Calculated properties

formula & symmetry & system & method & result \\
\hline
VCu3Te3S & R3m, rhombohedral & v_Cu, in the growth that favours it most & r2SCAN with HSE06 band edges & formation energy with the Fermi level at midgap 0.59 eV \\
CdAsP & I212121, orthorhombic & S_P & HSE06 & (0/+) CTL above the VBM 1.13 eV; donor ionization energy (0/+) 0.01 eV \\